Calculated properties

Nb (Im-3m), (001) surface, 13.2 Å film by EAM (force field) -> surface energy σ 2.36 J m⁻² [experimental value: Nb (Im-3m): mean surface energy 2.1 J/m² (high temperature, near melting point)]
(001) MoW2Si6 surface (C222, #21), 19.8 Å film by r²SCAN -> surface energy σ 2.09 J m⁻²
CuPt (P4/mmm), (110) surface, 5.9 Å film by LDA (remark: doubtful: it includes the strain energy of another functional's geometry) -> surface energy σ 2.30 J m⁻²
(110) Co2Fe5 surface (C2/m, #12), 11.5 Å film by MEAM (force field) -> surface energy σ 2.42 J m⁻²
(010) monoclinic dicopper tin trisulfide surface, 17.2 Å film by PBE+D3 (remark: doubtful: it includes the strain energy of another functional's geometry) -> surface energy σ 0.72 J m⁻²
(110) TaTiSi4 surface (F222, #22), 8.3 Å film by PBEsol -> surface energy σ 2.71 J m⁻²
(100) Mo3W2Nb surface (C2/m, #12), 19.0 Å film by PBEsol -> surface energy σ 4.00 J m⁻²
(010) GaAl2InAs3Sb surface (Cm, #8), 8.3 Å film by PET-OMAD-S (machine-learned potential) -> surface energy σ 0.60 J m⁻²